ordered YSc0.5In1.5N3 in C2 (+1.6% uniaxial strain along [001]) was studied in HSEsol, where its calculated band gap equals 2.21 eV.